Simulation summary

| Formula | Space group | System | measured | Theory | Remark | Result |
|---|---|---|---|---|---|---|
| Ca2TeSe | P6_3/mmc | - | - | r²SCAN+rVV10 | - | enthalpy of formation -2.10 eV/atom |
| Pb2Zr | P6_222 | (10-13) facet | - | r2SCAN meta-GGA | perhaps lowered by a distortion | surface formation energy 0.83 J/m^2 |
| Mo7TaN12 | Cm | hydrogen interstitial | - | r2SCAN meta-GGA | in a cell of 20 atoms | binding energy of a single interstitial H atom 0.90 eV; effective volume of one added hydrogen atom 1.7 Å^3 |
| Au4Ba2K | I-42d | (100) facet | - | r2SCAN meta-GGA | - | surface formation energy 0.42 J/m^2 |
| Hf2Sc2Tl2N3 | P-3m1 | NSP calculation | - | r2SCAN meta-GGA | - | ρ 10.65 g/cm³; cohesion energy 5.68 eV/atom; DOS(EF) 0.57 per eV per atom |
| La8Li2Si6O25 | P3 | - | - | r2SCAN meta-GGA | - | shear elastic modulus 35 GPa; Young's modulus of elasticity 91 GPa |
| Cd3Na14Sb4O20 | P1 | - | - | r2SCAN meta-GGA | - | enthalpy of formation -1.72 eV/atom |
| GaIn2Ni2 | P-3m1 | - | - | DFT (PBEsol) | - | ρ 8.68 g/cm³; energy relative to the most stable decomposition products 7 meV atom⁻¹; DOS(EF) 0.30 per eV per atom |
| AsSe2 | C2 | - | - | DD-r²SCANH with spin-orbit coupling | - | theoretical bandgap energy 1.74 eV |
| Ba8Ca3HgSe4O24 | Pm-3m | - | - | r2SCAN meta-GGA | - | atomic volume 13.9 Å³/atom |
| Cu2La2SrO7 | I4mm | (101) facet | - | r2SCAN meta-GGA | - | surface formation energy 1.30 J/m^2 |
| Nb8Al7MgSr15KO48 | R3m | - | - | r2SCAN meta-GGA | - | shear elastic modulus 107 GPa; Young's modulus of elasticity 268 GPa |
| FeTbSi2 | P2_1/m | (001) facet | - | r2SCAN meta-GGA | - | electron work function 4.55 eV |
| MnF2 | Pca2_1 | - | MnF2 (P42/mnm): formation enthalpy = -803 kJ/mol (298 K) | r²SCAN+U | - | enthalpy of formation -2.95 eV/atom |
| EuGe16Te31 | P1 | - | - | r²SCAN+rVV10 | - | atomic volume 33.4 Å³/atom |
| KSiH3S | P2_1/c | - | - | HSE06 hybrid DFT | - | atomic volume 20.5 Å³/atom |
| Tl2GeO3 | C2/c | carriers: electrons | - | HSE06 hybrid DFT | - | minimum vertical separation between the two lowest conduction bands near the CBM (HSE06, up to 5 eV) 0.03 eV |
| InPt2Pr2 | P4/mbm | - | - | r2SCAN meta-GGA | - | ρ 10.78 g/cm³; energy relative to the most stable decomposition products 33 meV atom⁻¹; DOS(EF) 0.60 per eV per atom |
| Rh4In3Li3F24 | R-3 | - | - | DFT (PBEsol) | - | shear elastic modulus 27 GPa; Young's modulus of elasticity 65 GPa |
| Cu2ScY | Fm-3m | (110) facet | - | r2SCAN meta-GGA | - | surface formation energy 1.22 J/m^2 |
| CsGaSb4Si2Se12 | I-42d | - | - | r²SCAN+rVV10 | - | enthalpy of formation -0.48 eV/atom |
| Ti3ZnO | Cmcm | - | - | r2SCAN meta-GGA | - | total magnetic moment per atom 0.00 Bohr magnetons per atom |
| VTa13B4C12 | P-3m1 | - | - | r2SCAN meta-GGA | - | bulk modulus 333 GPa |
| tetragonal garnet CaGeO3 | - | - | density = 4.44 g/cm³ (garnet) | HSE06 hybrid DFT | - | theoretical lowest direct bandgap 4.69 eV; theoretical band gap with SOC 4.62 eV; ρ 4.39 g/cm³; energy relative to the most stable decomposition products 12 meV atom⁻¹ |
| MoNbAs2S4 | P2_1/c | (001) facet | - | r2SCAN meta-GGA | - | electron work function 6.22 eV |
| In3Zn3N4 | R3m | (0001) facet | - | r2SCAN meta-GGA | - | surface formation energy 0.35 J/m^2 |
| Pr5Si4 | P6/mmm | (0001) facet | - | r2SCAN meta-GGA | - | surface formation energy 1.17 J/m^2 |
| BaO | P6_3/mmc | - | - | r²SCAN+rVV10 | - | atomic volume 20.6 Å³/atom |
| AlNaCs2As2 | Ibam | - | - | r²SCAN+rVV10 | - | ρ 4.25 g/cm³; energy relative to the most stable decomposition products -66 meV atom⁻¹; cohesion energy 2.85 eV/atom |
| CaSc7V7O32S | Fmm2 | (210) facet | - | r2SCAN meta-GGA | - | surface formation energy 0.78 J/m^2 |
| In4AgLi3S8 | P-4 | - | - | r2SCAN meta-GGA | - | enthalpy of formation -0.99 eV/atom |
| Ti4HfO10 | P4_2/mnm | - | - | r2SCAN meta-GGA | - | total magnetic moment per atom 0.00 Bohr magnetons per atom |